Calculated properties

* zinc-blende InAs (F-43m), interstitial Al, charge +3: r2SCAN (remark: the host's gap nearly or wholly closes in this functional) Al–As bond-stretching stiffness for each of the 4 As atoms closest to Al 3.1 eV/Å², Al–In bond-stretching stiffness for each of the 6 In atoms closest to Al 1.5 eV/Å²